First-principles data

amorphous Al₂O₃ with a surface OH density of 7.2 nm⁻², F atom (bonded to Ti, and to Al of the surface) of intact adsorbed TiF4, at a coverage of 0.90/nm² / PBEsol ΔSCF on r2SCAN+rVV10 geometries (remark: not checked against measurements; one small patch, and a learned potential made the glass; the surface is metastable, as it has a lower form; partly dissociated, with a bond stretched by over 18%; a bond of the surface opens) / F 1s core-level shift with respect to Ti-bound F in gaseous TiF₄ -2.83 eV
InGaZnO4 [P2/m], Al on Zn's site next to interstitial F, Ga and Zn ordered in rows, charge 0, atom: F with 1 Al at 1.83 Å, 1 Ga at 1.90 Å, 1 Zn at 2.11 Å and 3 O at 2.28 to 2.33 Å, part of the defect / PBEsol ΔSCF on r2SCAN geometries (remark: such values missed their lab check, which had only other elements) / F 1s core-level binding energy shift relative to substitutional F on the O site in charge state +1 -0.41 eV
hydroxylated m-HfO₂(1̄11) slab with 2.3 singly coordinated and 2.3 bridge-bonded OH groups per nm² of surface, F atom (bonded to Hf of the surface; accepting an H bond from O) of reacted XeF2 (split into Xe (on Hf) and 2 × F (on Hf)), at a coverage of 0.76/nm² / r2SCAN ΔSCF on r2SCAN+rVV10 geometries (remark: not checked against measurements; other products may be lower) / F 1s core-level shift with respect to Xe-bound F in gaseous XeF₂ -1.62 eV / initial-state contribution to the F 1s core-level shift relative to F bonded to Xe in gas-phase XeF₂ -0.86 eV / electronic relaxation part of the fluorine 1s XPS shift, referenced to F attached to Xe in XeF₂ vapour -0.76 eV
(101) surface of α-cristobalite SiO₂ with a single-silanol density of 4.9 nm⁻², F atom (bonded to Sn; one of 2 alike) of intact adsorbed SnF4, at a coverage of 0.61/nm² / HSE06 ΔSCF on r2SCAN+rVV10 geometries (remark: not checked against measurements) / F 1s core-level shift with respect to Sn-bound F in gaseous SnF₄ -2.20 eV
bare RuAl(110), F atom (bonded to W, and to Al of the surface; F-W 2.05 Å, F-surface Al 1.89 Å; one of 2 alike) of intact adsorbed WF6, coverage 1.00 per nm² / RPBE ΔSCF on r2SCAN+rVV10 geometries (remark: not checked against measurements; partly dissociated, with a bond stretched by over 18%; at best metastable, as a reacted form is lower) / F 1s core-electron binding energy shift (ΔCEBE) relative to F bound to W in an isolated WF₆ molecule once the adsorbate-free substrate's work function is added -3.56 eV
ordered Hf₀.₅Zr₀.₅O₂ [Pc, monoclinic], defect pair of a F-on-O substitution and a Ga-on-Hf substitution, polar orthorhombic phase, Hf and Zr in alternate (001) planes, charge 0, on the O site with 2 Hf at 2.04 to 2.13 Å and 1 Zr at 2.17 Å, atom: F with 1 Hf at 2.07 Å, 1 Zr at 2.21 Å, 1 Ga at 2.42 Å and 3 O at 2.47 to 2.66 Å, part of the defect / PBEsol ΔSCF on r2SCAN geometries (remark: such values missed their lab check, which had only other elements) / F 1s core-level binding energy shift relative to substitutional F on the O site in charge state +1 -0.59 eV
O(2×1)/Mo(110) with threefold-hollow adsorption at θ_O = 0.5, F atom (bonded to Si; F-Si 1.61 Å) of intact adsorbed SiF4, at a coverage of 0.89/nm² / PBEsol ΔSCF on r2SCAN+rVV10 geometries (remark: not checked against measurements; partly dissociated, with a bond stretched by over 18%; at best metastable, as a reacted form is lower) / F 1s core-electron binding energy shift (ΔCEBE) relative to F bound to Si in an isolated SiF₄ molecule once the adsorbate-free substrate's work function is added -3.94 eV
Ir(111), with a quarter layer of O in fcc hollows (2×2), F atom (bonded to C; one of 2 alike) of intact adsorbed CF2, coverage 0.98 per nm² / PBEsol ΔSCF on r2SCAN+rVV10 geometries (remark: not checked against measurements; at best metastable, as a reacted form is lower) / F 1s core-electron binding energy shift (ΔCEBE) relative to F bound to C in an isolated CF₂ molecule once the adsorbate-free substrate's work function is added -2.98 eV
zinc-blende SiGe [F-43m], P on Ge's site next to interstitial F, an ordered alloy, charge 0, atom: F with 1 Si at 1.77 Å, part of the defect / PBEsol ΔSCF on r2SCAN geometries (remark: such values missed their lab check, which had only other elements; one k-point can split like atoms by about 0.3 eV) / F 1s XPS chemical shift vs. interstitial F (q = -1) 0.74 eV
adsorbate-free W(110), F atom (in F5Mo; bonded to Mo) of the adsorbed product of the step MoF6 → MoF5* + F*, at a coverage of 0.88/nm² / r2SCAN ΔSCF on r2SCAN+rVV10 geometries (remark: not checked against measurements; the product may have lower forms) / F 1s core-electron binding energy shift (ΔCEBE) relative to F bound to Mo in an isolated MoF₆ molecule once the adsorbate-free substrate's work function is added -5.65 eV / F 1s XPS shift due to initial-state effects, relative to Mo-bound F in MoF₆ vapor, after adding the work function of the surface without adsorbate -3.26 eV / final-state effect on the F 1s core-electron binding energy shift from F bonded to Mo in gaseous MoF₆, with energy scales aligned by adding the adsorbate-free surface's work function -2.39 eV
hexagonal gallium nitride, defect pair of a Sn-on-Ga substitution and interstitial F, charge 0, atom: F with 5 Ga at 2.00 to 2.60 Å, 1 Sn at 2.04 Å and 6 N at 2.30 to 2.48 Å, part of the defect / HSE06 ΔSCF on r2SCAN geometries (remark: such values missed their lab check, which had only other elements) / F 1s core-level binding energy shift relative to substitutional F on the N site in charge state +2 -2.80 eV
fluorite calcium fluoride, interstitial H, charge +1, atom: F with 1 H at 1.13 Å, 1 F at 2.26 Å and 4 Ca at 2.51 to 2.55 Å, 1.1 Å from the defect / HSE06 ΔSCF on r2SCAN geometries (remark: such values missed their lab check, which had only other elements) / F 1s core-level shift relative to the perfect crystal 2.83 eV
clean C54-TiSi₂(001), F atom (bonded to Ti of the surface; one of 2 alike) of reacted MoF6 (split into F4Mo (on Si and Ti) and 2 × F (on Ti)), at a coverage of 0.64/nm² / RPBE ΔSCF on r2SCAN+rVV10 geometries (remark: not checked against measurements; the thin slab distorts; the surface is metastable, as it has a lower form; other products may be lower) / F 1s core-electron binding energy shift (ΔCEBE) relative to F bound to Mo in an isolated MoF₆ molecule once the adsorbate-free substrate's work function is added -5.65 eV
rutile GeO2 [P42/mnm], F on O's site next to a vacancy of O, charge +1, atom: F with 3 Ge at 1.87 to 2.09 Å, part of the defect / HSE06 ΔSCF on r2SCAN geometries (remark: such values missed their lab check, which had only other elements) / F 1s core-level binding energy shift relative to substitutional F on the O site in charge state +1 -0.56 eV
β-Si₃N₄(0001) surface with 6.0 NH₂ and 6.0 NH groups per nm², F atom (bonded to B; one of 3 alike) of intact adsorbed BF3, at a coverage of 0.67/nm² / HSE06 ΔSCF on r2SCAN+rVV10 geometries (remark: not checked against measurements) / F 1s core-level shift with respect to B-bound F in gaseous BF₃ -5.12 eV
4H-silicon carbide, defect pair of a F-on-C substitution and a N-on-C substitution, 4H polytype, charge 0, on the C site with 4 Si at 1.89 Å and the C site with 4 Si at 1.88 to 1.90 Å, atom: F with 2 Si at 1.64 to 1.98 Å, part of the defect / r2SCAN ΔSCF (remark: such values missed their lab check, which had only other elements) / F 1s core-level binding energy shift relative to substitutional F on the C site in charge state +1 -1.09 eV / initial-state term of ΔEB(F 1s) (reference: F on the C site, defect charge +1) -1.15 eV / F 1s XPS shift due to final-state effects (referenced to fluorine substituting for carbon in the +1 charge state) 0.06 eV
bare (110) face of NiAl, F atom (bonded to 2 Al of the surface; one of 2 alike) of reacted NF3 (split into N (on Al and Ni) and 3 × F (on Al)), at a coverage of 1.08/nm² / PBEsol ΔSCF on r2SCAN+rVV10 geometries (remark: not checked against measurements; other products may be lower) / F 1s core-electron binding energy shift (ΔCEBE) relative to F bound to N in an isolated NF₃ molecule once the adsorbate-free substrate's work function is added -4.84 eV
hydroxylated wurtzite ZnO(0001), with 5.6 bridging OH per nm², F atom (in F5W; bonded to W; one of 4 alike) of the adsorbed product of the step O-H* + WF6 → O-WF5* + HF, coverage 0.92 per nm² / PBEsol ΔSCF on r2SCAN+rVV10 geometries (remark: not checked against measurements; the slab has an unscreened polarization field; the product may have lower forms; less sure, as electrons probably drifted into a level that the hole pulls down) / F 1s core-level shift with respect to W-bound F in gaseous WF₆ -6.03 eV
pristine anatase TiO₂(101), F atom (bonded to 2 Ti of the surface) of reacted F2 (split into 2 × F (on Ti)), at a coverage of 0.86/nm² / HSE06 ΔSCF on r2SCAN+rVV10 geometries (remark: not checked against measurements; other products may be lower) / F 1s core-level shift (CLS) from F bonded to F in the free F₂ molecule -6.45 eV
clean c-TaN(100) with a distorted structure, F atom (bonded to Mo; 2.1 Å above the adsorbate-free surface's top heavy atom) of intact adsorbed MoF6, at a coverage of 0.65/nm² / RPBE ΔSCF on r2SCAN+rVV10 geometries (remark: not checked against measurements; the thin slab distorts; the surface is metastable, as it has a lower form; the slab is probably too thin, so it may be 0.4 eV off; at best metastable, as a reacted form is lower) / F 1s core-electron binding energy shift (ΔCEBE) relative to F bound to Mo in an isolated MoF₆ molecule once the adsorbate-free substrate's work function is added -6.28 eV
bare CoSi2(111), ending in a Si-Co-Si trilayer, F atom (bonded to Si of the surface; one of 2 alike) of reacted XeF2 (split into Xe (with no bond to the surface) and 2 × F (on Si)), coverage 0.91 per nm² / r2SCAN ΔSCF on r2SCAN+rVV10 geometries (remark: not checked against measurements; other products may be lower) / F 1s core-electron binding energy shift (ΔCEBE) relative to F bound to Xe in an isolated XeF₂ molecule once the adsorbate-free substrate's work function is added -1.44 eV / F 1s XPS shift due to initial-state effects, relative to Xe-bound F in XeF₂ vapor, after adding the work function of the surface without adsorbate 0.49 eV / final-state effect on the F 1s core-electron binding energy shift from F bonded to Xe in gaseous XeF₂, with energy scales aligned by adding the adsorbate-free surface's work function -1.93 eV
adsorbate-free Rh(111), F atom (in F5Mo; bonded to Mo, and to Rh of the surface; F-Mo 2.04 Å, F-surface Rh 2.23 Å; one of 2 alike) of the adsorbed product of the step MoF6 → MoF5* + F*, at a coverage of 1.01/nm² / r2SCAN ΔSCF on r2SCAN+rVV10 geometries (remark: not checked against measurements; the product may have lower forms) / F 1s core-electron binding energy shift (ΔCEBE) relative to F bound to Mo in an isolated MoF₆ molecule once the adsorbate-free substrate's work function is added -4.83 eV / F 1s XPS shift due to initial-state effects, relative to Mo-bound F in MoF₆ vapor, after adding the work function of the surface without adsorbate -1.98 eV / final-state effect on the F 1s core-electron binding energy shift from F bonded to Mo in gaseous MoF₆, with energy scales aligned by adding the adsorbate-free surface's work function -2.85 eV
zinc-blende gallium arsenide, F-on-As substitution, charge +2, atom: F with 2 Ga at 2.06 to 2.07 Å, part of the defect / HSE06 ΔSCF on r2SCAN geometries (remark: such values missed their lab check, which had only other elements; one k-point can split like atoms by about 0.3 eV) / F 1s core-level binding energy shift relative to substitutional F on the As site in charge state 0 0.67 eV
clean NiSi(010) slab (Miller indices referred to the Pnma cell with b shortest), F atom (bonded to Si of the surface) of reacted hexafluorobutadiene (split into C4F5 (on Ni and Si) and F (on Si)), at a coverage of 0.89/nm² / RPBE ΔSCF on r2SCAN+rVV10 geometries (remark: not checked against measurements; the thin slab distorts; the surface is metastable, as it has a lower form; other products may be lower) / shift in fluorine 1s binding energy, referred to the vacuum level by adding the adsorbate-free surface's work function, from that of C-bonded F lying 1.35 Å from its heavy neighbor in C₄F₆ vapor -4.07 eV